Computed values

- bare Rh(111), band of the symmetric Rh-N stretch of NH2 bonded to two Rh (2 modes per cell) at the reacting site after the step N2H4 → NH2* + NH2* (N2H4 dissociates at its N-N bond), 1.0 nm² cell: r2SCAN+rVV10 (remark: such values missed their lab check in r2SCAN+rVV10; the product may have lower forms) lowest harmonic frequency in the band 504 cm-1, upper end of the band's harmonic frequency range 514 cm-1
- Ta(NMe2)5 adsorbed on α-cristobalite SiO2(101) with 4.9 F per nm², coverage 0.61 per nm², intact: r2SCAN+rVV10 net QTAIM charge of the adsorbate 0.05 e, vacuum-level change caused by the adsorbate -0.24 eV